[PBEsol] W (Im-3m), randomly distributed Ge_W substitutional defects, 3.0 per 100 lattice sites: typical nearest-neighbour Ge–Ge separation = 5.32 Å, typical d_NN(Ge→W) = 2.73 Å, typical nearest-neighbour W–W separation = 2.71 Å